Task: estimate the MACE-MPA-0 (machine-learned potential) result for Hf₃AuCu₂Zn₃ in #189 (remark: doubtful: it relaxed to a cell whose proportions differ from the given one's by over 8%).
Answer: B0 123 GPa

Q: What does PET-OMat-S (machine-learned potential) give for La6Pt4NiAuIn6 in P-62m?
A: The B0 is 78 GPa.